GaAlS3 (gallium aluminum sulfide) (Cc, monoclinic) | DFT-PBEsol | computed lowest direct band-gap energy E_dir 2.171 eV
Br3ClCsInRb2 (Pm, monoclinic), biaxially strained by +1.6% in the (001) plane, cell otherwise fixed | TASK | computed lowest direct band-gap energy E_dir 5.184 eV